Simulation summary

DFT-PBEsol predicts that Ni2In2SnSb in P-4m2 has a bulk modulus of 93 GPa.
HISS predicts that HfRhCuSn in F-43m has a bulk modulus of 174 GPa.
DFT-PBEsol predicts that ordered HgS0.25Se0.5Te0.25 in P4/mmm has a bulk modulus of 65 GPa.
PET-OMAD-S (machine-learned potential) gives Cu2InGaSe4 in I-4 a bulk modulus of 63 GPa.